Calculated properties

Within r2SCAN, cubic CuSc₅S₈ [F4̄3m, no. 216] (at T = 600 K) is found to have a percentage ratio of third-order to harmonic forces under classical thermal sampling of 28, a 4ph percentage of the scattering rate of heat-carrying modes of 14 and a percentage of κ_lat carried by phonon coherences of 17.

Within r2SCAN, LuYO2(O2) [Cm] (at 600 K) is found to have a median mean free path of heat-carrying phonons of 23 nm, a v_median of heat-carrying phonons of 3.0 km/s and a median lifetime of heat-carrying phonons of 7.2 ps.

monoclinic SrMo₃O₆(PO₄)₂ [P2₁/m, no. 11] was studied in r2SCAN+U, where its specific isochoric heat capacity c_v at T = 298 K equals 0.518 J/(g K).

Within r2SCAN+rVV10, monoclinic Sr₄Te₃Se [P2/c, no. 13] (at T = 600 K) is found to have a lattice thermal conductivity along the a axis of 2.8 W/mK, a κ_ph ∥ b of 2.6 W/mK and a phonon thermal conductivity parallel to c of 2.7 W/mK.

tetragonal AuAl₅Te₈ [P4̄2m, no. 111] (at T = 600 K) was studied in r2SCAN+rVV10, where its percentage ratio of third-order to harmonic forces under classical thermal sampling equals 27, its 4ph percentage of the scattering rate of heat-carrying modes equals 29 and its percentage of κ_lat carried by phonon coherences equals 28.

orthorhombic Mg₃ZnO₄ [Pmmm, no. 47] (at T = 300 K) was studied in r2SCAN, where its median mean free path of heat-carrying phonons equals 110 nm, its v_median of heat-carrying phonons equals 5.1 km/s and its median lifetime of heat-carrying phonons equals 15 ps.

Within r2SCAN+rVV10, β-tellurium monoiodide (at T = 600 K) is found to have a κ_ph of 0.47 W/mK, a lattice thermal conductivity without isotope scattering of 0.48 W/mK, a lattice thermal conductivity at a crystallite size of 100 nm of 0.44 W/mK, a thermal diffusivity of the lattice of 0.45 mm²/s, a heat capacity at constant volume (C_v) of 1.06 MJ/(m³ K) and a heat-capacity-weighted mean anharmonic linewidth relative to frequency (%) of 7.5.

monoclinic NaCaBe₂(BO₃)₂F [Cc, no. 9] was studied in r2SCAN, where its band center of the strongest IR absorption equals 1239 cm⁻¹, its integrated intensity of the strongest infrared absorption band equals 1237 km/mol, its ΣI_IR equals 9492 km/mol and its highest LO frequency of the IR-active modes equals 1421 cm⁻¹.

rhombohedral SrBi₂Se₄ [R3̄m, no. 166] (at T = 300 K) was studied in r2SCAN+rVV10, where its lattice thermal conductivity along the a axis equals 2.9 W/mK, its κ_ph ∥ b equals 2.9 W/mK and its phonon thermal conductivity parallel to c equals 0.85 W/mK.

Electrons in the conduction band of trigonal BaCa₂Te₃ [P3̄m1, no. 164] was studied in HSE06 + spin-orbit coupling, where its 300 K Seebeck coefficient when doped to 1e+18 carriers per cubic centimeter equals -482 μV/K, its 300 K Seebeck coefficient when doped to 1e+19 carriers per cubic centimeter equals -287 μV/K, its 300 K Seebeck coefficient when doped to 1e+20 carriers per cubic centimeter equals -115 μV/K and its 300 K Seebeck coefficient when doped to 1e+21 carriers per cubic centimeter equals -28 μV/K.

Within r2SCAN, B2 YbRh is found to have an average on-site force constant of Yb of 114 N/m and an average on-site force constant of Rh of 85 N/m.

Within HSE06 + spin-orbit coupling, holes in Ag3InAl2Se6 [I-4] is found to have a 300 K Seebeck coefficient when doped to 1e+18 carriers per cubic centimeter of 501 μV/K, a 300 K Seebeck coefficient when doped to 1e+19 carriers per cubic centimeter of 310 μV/K, a 300 K Seebeck coefficient when doped to 1e+20 carriers per cubic centimeter of 152 μV/K and a 300 K Seebeck coefficient when doped to 1e+21 carriers per cubic centimeter of 64 μV/K.

triclinic CsS₃ [P1̄, no. 2] was studied in r2SCAN + spin-orbit coupling, where its intrinsic electrical conductivity in the most conductive direction divided by the relaxation time at 900 K equals 0.00012 ×10¹⁸ per Ω m s, its undoped electrical conductivity over relaxation time along the second principal axis at 900 K equals 6.9e-05 ×10¹⁸ per Ω m s and its undoped σ/τ along the least conducting axis at 900 K equals 4.1e-05 ×10¹⁸ per Ω m s.

orthorhombic neodymium cobaltate was studied in r2SCAN+U, where its hole Fröhlich coupling constant equals 2.58, its binding energy E_pol of a hole polaron equals 168 meV, its hole effective mass including the polaron correction equals 6.3 m₀ and its average ħω_LO equals 63 meV.

C 1s core electrons in hexagonal Sm₅Si₃C [P6₃/mcm, no. 193] (reference: graphite, in space group 194) was studied in r2SCAN, where its binding energy with respect to E_F equals 280.69 eV, its core-level shift (CLS) equals -3.71 eV, its initial-state shift equals -1.94 eV and its screening contribution to ΔE_B equals -1.77 eV.

Within r2SCAN, trigonal ZrAl₄C₄ [P3̄m1, no. 164] is found to have a root-mean-square displacement of Zr along one axis at 298 K of 0.053 Å, a root-mean-square displacement of Al along one axis at 298 K of 0.063 Å and a root-mean-square displacement of C along one axis at 298 K of 0.062 Å.